Formula & Symmetry & System & Theory & Remark & Work function [eV] \\
\hline
titanium indium nitride Ti$_6$In$_2$N & P$\bar{3}$m1, #164 & (10$\bar{1}$0) face, thickness t = 5.1 Å & r2SCAN+D3(BJ)-ATM & - & 4.16 \\
yttrium carbide Y$_3$C$_2$ & - & (11$\bar{2}$0) slab, around 7 angstroms thick, outermost yttrium swapped out for scandium & SG4 & - & 2.62 \\
ScSb & P63/mmc & (11-20) surface, 10.2 Å film & HSE06 & doubtful: this k-mesh is coarse for a metal & 4.29 \\
Nb-Mo compound Nb$_4$Mo & I4/m, #87 & (110) face, thickness t = 20.6 Å & r2SCAN & - & 3.68 \\
Au-Ag-In compound Au$_3$Ag$_2$In & P2/m, #10 & (001) face, thickness t = 12.8 Å & HSE06 & doubtful: the k-mesh, or the interpolation on it, may be too coarse & 4.33 \\
Fe-Co-Pt compound Fe$_3$Co$_2$Pt & P$\bar{3}$m1, #164 & (10$\bar{1}$0) face, thickness t = 7.0 Å & HSE06 & - & 4.12 \\
TiBi2 & - & (101) film, about 9 Å thick, with As for the outermost Bi & r2SCAN & - & 4.23 \\
Sr-Pd-Al compound SrPd$_2$Al & Pmmn, #59 & (100) face, thickness t = 8.6 Å & v2-sregTM & - & 3.53 \\